Computed values

DFT-LDA predicts that C2H4N2O2 (P2_1/c) (under 3 GPa pressure) has a harmonic mean of the directional hole effective masses of 2.433 m_0.
BLYP predicts that Bi2InS4I (C2/m) has a harmonic mean of the directional hole effective masses of 0.719 m_0.
r2SCAN meta-GGA gives CsBe4As3 (P4/mmm) (-3% uniaxial deformation along [001]) a harmonic mean of the directional hole effective masses of 0.277 m_0, an E_strain of 4.033 meV/atom and a uniaxial normal stress (compression negative) of -2.240 GPa.
r2SCAN meta-GGA predicts that Cd3Al2S5Se (R3) has a harmonic mean of the directional hole effective masses of 1.327 m_0.
DFT (PBEsol) predicts that CaPdO3 (P6_3/mmc) (under 4 GPa pressure) has a harmonic mean of the directional hole effective masses of 1.901 m_0.
SG4 predicts that Ca2AlGaSn2H2 (P3m1) (remark: doubtful: the gap is so narrow that the bands may be inverted) has a harmonic mean of the directional hole effective masses of 0.120 m_0.
DFT (PBEsol) predicts that cubic sodium tantalate (remark: doubtful) has a harmonic mean of the directional hole effective masses of 1.619 m_0.
N12 gives Ca2BiInS5 (Cmc2_1) (under 6 GPa pressure) a harmonic mean of the directional hole effective masses of 0.676 m_0.
rev-vdW-DF2 predicts that YCuSTe (R-3m) has a harmonic mean of the directional hole effective masses of 0.210 m_0.
MGGAC predicts that SrGeF (R-3m) (strained +2.25% in shear between [1-100] and [11-20]) has a harmonic mean of the directional hole effective masses of 0.996 m_0.
HSE06 hybrid DFT gives CuAgAsO3 (Pc) (remark: doubtful) a harmonic mean of the directional hole effective masses of 2.546 m_0.
AM05 predicts that cubic calcium metasilicate perovskite (Pm-3m) (ε_biax = -1.5% in the (001) plane) (remark: doubtful) has a harmonic mean of the directional hole effective masses of 0.870 m_0.
DFT-LDA gives Rb2SBr4 (I4/mmm) (strained +3% in shear between [100] and [001]) (remark: doubtful) a harmonic mean of the directional hole effective masses of 6.740 m_0.
LAK gives LuBiH2O2S2 (Pm) (on the lattice of YLuH2O2S2) (remark: doubtful) a harmonic mean of the directional hole effective masses of 0.323 m_0.
DFT (PBEsol) gives Au2GaAsSe4 (I-4) (remark: doubtful: the gap is so narrow that the bands may be inverted) a harmonic mean of the directional hole effective masses of 0.475 m_0.
DFT (PBEsol) gives NaCuMnSe2 (Cm) (ε_biax = -1.6% in the (001) plane) (remark: doubtful) a harmonic mean of the directional hole effective masses of 0.336 m_0.
MS-PBEl predicts that CuMn2InS4 (I-42m) (remark: doubtful) has a harmonic mean of the directional hole effective masses of 2.220 m_0.
r2SCAN+D4 predicts that C6H4ClNO (P2_1) has a harmonic mean of the directional hole effective masses of 3.275 m_0.
r2SCAN+D3(BJ)+SOC gives C6H4BCl3N2Te (C2/m) (in the C6H4BCl3N2Se lattice) (remark: doubtful) a harmonic mean of the directional hole effective masses of 1.206 m_0.
rev-vdW-DF2 predicts that AuS2Cl (C222_1) (-0.5% uniaxial deformation along [100]) (remark: doubtful) has a harmonic mean of the directional hole effective masses of 0.745 m_0.
GLLB-SC predicts that NaAg2AlF6 (Fm-3m) (under 6 GPa pressure) (remark: doubtful) has a harmonic mean of the directional hole effective masses of 2.603 m_0.
DFT (PBEsol) predicts that MgCd2Hg2Te5 (Cm) has a harmonic mean of the directional hole effective masses of 0.097 m_0.
r2SCAN meta-GGA gives cubic perovskite barium titanate (under 12 GPa pressure) (remark: doubtful) a harmonic mean of the directional hole effective masses of 1.143 m_0.
rev-vdW-DF2 gives HfH2Se2 (C2/m) a harmonic mean of the directional hole effective masses of 0.263 m_0, a shear modulus (VRH average) of 11.35 GPa, an E_VRH of 27.48 GPa and a Hill-averaged Poisson ratio of 0.211.
rev-vdW-DF2 predicts that Ge2ZrF8 (C2/m) (+0.5% uniaxial deformation along [010]) has a harmonic mean of the directional hole effective masses of 1.518 m_0, an E_strain of 0.090 meV/atom and a uniaxial normal stress (compression negative) of 0.526 GPa.
r2SCAN meta-GGA gives β-cristobalite silica (I-42d) ((100) in-plane biaxial strain of +2.4%, no out-of-plane cell relaxation) (remark: doubtful: two programs disagree under PBEsol) a harmonic mean of the directional hole effective masses of 2.774 m_0.
r2SCAN meta-GGA predicts that indium vanadate (I4_1/a) (strained +3% in shear between [100] and [001]) (remark: doubtful) has a harmonic mean of the directional hole effective masses of 1.893 m_0.
rVV10 predicts that C10H8Br2Cl2As2Pt (P-1) has a harmonic mean of the directional hole effective masses of 1.917 m_0.
PBEsol+SOC gives CsNaZn2P2 (P4mm) a harmonic mean of the directional hole effective masses of 0.482 m_0.
r2SCAN meta-GGA predicts that zinc metagermanate ilmenite (strained +1.5% in shear between [0001] and [1-100]) (remark: doubtful) has a harmonic mean of the directional hole effective masses of 2.192 m_0.
DFT (PBEsol) gives KYIn2I6 (R3) a harmonic mean of the directional hole effective masses of 0.761 m_0.
LAK predicts that 2H-tungsten ditelluride (under 4 GPa pressure) (remark: doubtful) has a harmonic mean of the directional hole effective masses of 0.410 m_0.